Simulation summary

- VMoN2 [P-3m1, #164], -1.2% (0001) biaxial strain: MACE-MPA-0 (machine-learned potential) total energy per atom referenced to zero strain 5.209 meV per atom, average in-plane normal stress (+ tensile, − compressive) -7.497 GPa
- MgSn5O6 [P4mm], +1.6% biaxial strain in the (001) plane: r2SCAN+D3(BJ) mean atomic volume 17.6 Å³ per atom
- tantala [Pmm2, #25], uniaxial [001] strain of -0.5%: r2SCAN effective mass of electrons 0.58 m₀
- ordered Al0.25Ga0.75Sb [P-43m, #215], uniaxial [111] strain of -2.4%: PET-MAD-S 1.6+D3(BJ) (machine-learned potential) total energy per atom referenced to zero strain 4.438 meV per atom, uniaxial stress (tension positive) -2.130 GPa